Calculations on (CNCl)2(CO2) (C2/m) with r2SCAN+D4 yield a calculated band gap Eg of 6.47 eV.
Calculations on MnCuKS₃ (Cmcm) with GGA-PBE yield a net magnetization of 0.00 Bohr magnetons per atom.